scheelite hafnium germanate, (001) face, 10.4 Å film
functional: DFT-PBEsol
surface energy per unit area: 1.14 J/m^2

HfNbN2 (P-6m2), (11-20) surface, 7.6 Å film
functional: PET-OMAD-S (machine-learned potential)
surface energy per unit area: 2.48 J/m^2